Simulation summary

Formula  Space group  System  Functional  Calculated band gap [eV]
CaZrPbO5  P-1  +2.4% uniaxial strain along [100], other dimensions held  GGA-PBEsol  1.4
cubic BaMg₃Te₄  Pm3̄m, no. 221  -  mTASK  1.9
monoclinic Hf₂S₄SeTe₃Zr₂  Pm, no. 6  -  HSE06+D3(BJ)  0.0
orthorhombic Ag₂S₂SnTe₂Zn  Fmm2, no. 42  -  HSE  0.2